Computed values

According to DFT (r2SCAN), Ni4CoFeS8 (space group F-43m) has a formation energy of -0.5 eV per atom.
At the r2SCAN+U level, CsBe2MoF8 (space group R-3) shows a formation energy of -3.2 eV per atom.
At the DFT (r2SCAN) level, LiPr2AgO2Se2 (space group P-4m2) shows a formation energy of -2.3 eV per atom.
According to r2SCAN+rVV10, C8H8N2S2 (space group P2_1/c) has a formation energy of 0.0 eV per atom.